Simulation summary

1. TiNbO4 (I-4m2), at 7.5 GPa: rSCAN electronic DOS g(EF) 0.651 states/eV per atom